PBEsol on HSE06 geometries predicts that the Sr_{Zr}-Ta_{Zr} associate in monoclinic ZrO2 (charge -2, spin 1/2, about C1 symmetry, nucleus: Ta with 7 O at 1.95 to 2.27 Å, part of the defect and with the most spin) (remark: transition-metal guests' couplings missed their lab check; the orbital term is left out, and may be large; the isotropic part lacks core polarization) has a tantalum-181 axial hyperfine constant (A∥ − a)/2 of -51.4 MHz.

HSE predicts that the Sn_{Hf}-Ta_{Hf} associate in monoclinic HfO2 [P21/c, monoclinic] (charge 0, spin 1/2, about C1 symmetry, nucleus: Ta with 7 O at 1.92 to 2.21 Å, part of the defect, 3.45 Å from the atom with the most spin) (remark: transition-metal guests' couplings missed their lab check; this charge is never the stable one; the orbital term is left out, and may be large; the isotropic part lacks core polarization; in a test radical the isotropic part was over 25% off the all-electron value) has a tantalum-181 axial hyperfine constant (A∥ − a)/2 of 8.44 MHz.

DD-PBE0 on HSE06 geometries gives the Sr_{Hf}-Ta_{Hf} associate in HfZrO4 [Pc, monoclinic] (polar orthorhombic phase, Hf and Zr in alternate (001) planes, charge -2, spin 1/2, about C1 symmetry, nucleus: Ta with 7 O at 2.02 to 2.33 Å, part of the defect and with the most spin) (remark: transition-metal guests' couplings missed their lab check; the orbital term is left out, and may be large; the isotropic part lacks core polarization) a tantalum-181 axial hyperfine constant (A∥ − a)/2 of -74.8 MHz.

PBEsol on HSE06 geometries gives the point defect Ta_{Ga} in GaP (charge 0, spin 1, about Td symmetry, nucleus: Ta with 4 P at 2.42 to 2.43 Å, part of the defect and with the most spin) (remark: transition-metal guests' couplings missed their lab check; the orbital term is left out, and may be large; the isotropic part lacks core polarization) a tantalum-181 axial hyperfine constant (A∥ − a)/2 of 0.00 MHz.